First-principles data

formula & system & theory & remark & local spin population from Voronoi analysis [electrons] \\
\hline
β-SiC & Ir on the Si site, 3C polytype, charge 0, spin 1/2, about Cs symmetry, nucleus: C with 4 Si at 1.88 to 1.89 Å, 4.77 Å from the atom with the most spin, mean of 2 alike, the 2nd highest in isotropic coupling's size of 4 such & r2SCAN on HSE06 geometries & probably depends on the cell's size & 0.009 \\
m-HfO$_{2}$ & Zr on the Hf site neighboring S on the O site, charge -1, spin 1/2, on the O site with 3 Hf at a mean 2.08 Å, about C1 symmetry, nucleus: Zr with 6 O at 2.18 to 2.28 Å and 1 S at 2.40 Å, part of the defect and with the most spin & DD-PBE0 on HSE06 geometries & - & 0.472 \\